At the LDA level, KLaSn2O6 (space group I-42m, No. 121) (remark: doubtful: it includes the strain energy of another functional's geometry) shows a formation energy of -2.5 eV/atom.

According to PBE, Mg4TeSeS2 (space group Cm, No. 8) (remark: doubtful: it includes the strain energy of another functional's geometry) has a formation energy of -1.2 eV/atom.

According to optB86b-vdW, ZrVSiGe (space group Pmm2, No. 25) (remark: doubtful: it includes the strain energy of another functional's geometry) has a formation energy of -0.4 eV/atom.

At the PBEsol level, K2OsCl3Br3 (space group Fmm2, No. 42) shows a formation energy of -1.1 eV/atom.

According to PET-OMat-S (machine-learned potential), Ru3Rh (space group Pm-3m, No. 221) has a formation energy of 0.1 eV/atom.

According to SevenNet-0 (machine-learned potential), SnSi9 (space group I-4, No. 82) has a formation energy of 0.0 eV/atom.

At the PET-OMat-S (machine-learned potential) level, CaC2 (space group I4/mmm, No. 139) shows a formation energy of -0.1 eV/atom. Experiment gives CaC2 (I4/mmm) a formation enthalpy of -62.7 kJ/mol (298 K).

According to PBEsol, NiPdSi (space group F-43m, No. 216) has a formation energy of -0.4 eV/atom.

According to PET-OMat-S (machine-learned potential), Ni3AgAl4 (space group Cmmm, No. 65) has a formation energy of -0.5 eV/atom.

According to PBEsol, TiCrTe2 (space group P-3m1, No. 164) (remark: doubtful: it includes the strain energy of another functional's geometry) has a formation energy of -0.3 eV/atom.

At the PBEsol level, Nb2CN (space group P3m1, No. 156) shows a formation energy of -0.4 eV/atom.

According to PBE, LaFeSc2O6 (space group I-42m, No. 121) (remark: not the ground state; doubtful: it includes the strain energy of another functional's geometry) has a formation energy of -2.7 eV/atom.